DFT results

formula & system & theory & remark & solute binding energy relative to a substitutional site in bulk Rh, negative if bound [eV] \\
\hline
V at the Σ11 (113)[1-10] symmetric tilt grain boundary in fcc Rh & substituting for Rh 2.3 Å from the boundary plane, one solute atom per 0.84 nm² & r²SCAN & this method missed its lab check & 0.02 \\